Computed values

| Crystal | Space group | System | Method | Result |
|---|---|---|---|---|
| Bi2Te2O5(TeO3)2 | P21/c | interstitial Te | r²SCAN with HSE06 band edges | trap level E<sub>t</sub> − E<sub>v</sub> (−1/−2) 2.61 eV; trap depth E<sub>c</sub> − E<sub>t</sub> (−1/−2) 1.46 eV |
| tetragonal Cu<sub>2</sub>BeSiTe<sub>4</sub> | I-42m | lithium substitutional on beryllium (LiBe) | HSE06 hybrid DFT | trap level E<sub>t</sub> − E<sub>v</sub> (0/−1) 0.04 eV; trap depth E<sub>c</sub> − E<sub>t</sub> (0/−1) 0.78 eV |